First-principles data

Crystal  Space group  System  Method  E_rel (reference: R3m ordering, 25% unlike pairs) [meV/atom]
Zn2SeTe  R3m, rhombohedral  R3m atomic arrangement with 38% mixed pairs  PET-OMat-S (machine-learned potential)  0.649